DFT (LDA) run on SrAgTeF (P4/nmm, tetragonal) finished: theoretical band gap = 1.18 eV
DFT-r2SCAN run on Li2MnTeO6 (C2, monoclinic), neutral Vac_O defect (site 2 of 3), 30-atom cell finished: total spin moment per cell = 9 Bohr magnetons, max. atomic spin moment ms = 2.626 Bohr magnetons
PET-OMat-S (machine-learned potential) run on LaY2B6 (R-3m, rhombohedral) finished: vt (polycrystal) = 4.282 km/s, Debye temperature ΘD from the average sound velocity = 601.8 K
PET-OMAD-S+D3(BJ) (machine-learned potential) run on GaAlSeS (P3m1, trigonal), isolated sheet, 2 layers finished: cleavage energy = 0.47 J/m^2
PET-OMat-S (machine-learned potential) run on Co4Al3SiGe4 (I-42m) finished: V/N = 14.8 Å3/atom
DFT-r2SCAN run on Ti2PdCu2Zn2 (R-3m, rhombohedral) finished: density of states N(E) averaged over approximately EF ± 0.4 eV = 0.457 states/eV per atom, degree of spin polarisation around EF = 1.57 %, max. atomic spin moment ms = 0.482 Bohr magnetons
DFT-HSE06 run on BaZn2Si2 (I4/mmm, tetragonal), neutral Si_Zn defect, 25-atom cell finished: density of states N(E) averaged over approximately EF ± 0.4 eV = 0.185 states/eV per atom
r2SCAN+D3(BJ) run on zinc-blende InSb, Sc_In defect, 1 in 16 finished: substitution energy E_sub = -0.67 eV